Q: What does r²SCAN give for Pd diffusion along the coincidence interface of Cu(111) with β-Si3N4(0001) (matched at 9:1 surface cells, rotated by 0°, Si3N4 strained by -0.3% and -0.3%) (remark: this method missed its lab check; an idealized interface)?
A: The Em(Pd_Cu–V_Cu) along [-101] is 1.15 eV and the Em(Pd_Cu–V_Cu) along [1-21] is 1.15 eV.

Task: estimate the r²SCAN result for an O atom (bonded to 4 In; 3.78 Å from the defect) at an O vacancy holding one H (charge -1; as H on metal; the missing O was bonded to 3 In; nearest metals In at 1.8 Å, In at 2.2 Å, In at 2.2 Å, In at 2.9 Å and In at 3.6 Å) in amorphous In-Ga-Zn oxide (In:Ga:Zn = 10:1:1) (remark: such values missed their lab check; a learned potential made the glass; it may ionize in a larger cell; metals trap two of the electrons, and in HSE06 such forms are almost never as stable as charge +1).
Answer: ¹⁷O NMR quadrupolar coupling parameter C_Q 2.25 MHz and asymmetry parameter η of the electric field gradient tensor 0.59

Task: estimate the ωB97M-V/SMD//B3LYP-D4 with 12 explicit outer waters result for C5H7O2⁻ binding to [Ir(H2O)6]³⁺ in water to give [Ir(C5H7O2)(H2O)4]²⁺ with release of 2 H2O (ligand, in any protonation state: acetylacetonate) (remark: this method missed its lab check; the method's mean absolute error on like measurements is 2.5 log units).
Answer: log10 of the association constant at 25 °C 14.5 and standard-state reaction Gibbs free energy (25 °C) -83.0 kJ mol⁻¹

Task: estimate the r²SCAN + transition-state theory result for hydrogen interstitial (H_i) in amorphous In-Zn oxide with In:Zn = 1:5 (150-atom sample no. 6) (remark: a learned potential made the glass; the activation energy is too high, to judge by measurements).
Answer: diffusion activation energy of the defect (charge state +1, 100–400 °C) 0.86 eV and base-10 logarithm of the diffusivity prefactor D0 in cm²/s in the +1 charge state, 100–400 °C -2.1